## hydroxylated m-HfO$_2$($\bar{1}$11) slab with 2.3 singly coordinated and 2.3 bridge-bonded OH groups per nm² of surface, surface Hf atom (bonded to 6 O and H; 1.6 Å below the adsorbate-free surface's top heavy atom) beside the adsorbed product of the step O-SiH2(NEt2)* + H2O → O-SiH2(OH)* + HNEt2 (earlier: SiH2(NEt2)2 binds at O-H and loses NEt2 as HNEt2), surface coverage 0.76 nm⁻²
PBEsol ΔSCF on r2SCAN+rVV10 geometries results
remark: its lab check passed, but had no case like this; the product may have lower forms; less sure for a transition metal in a compound
ΔBE(Hf 4f7/2) vs. the substrate peak: 0.02 eV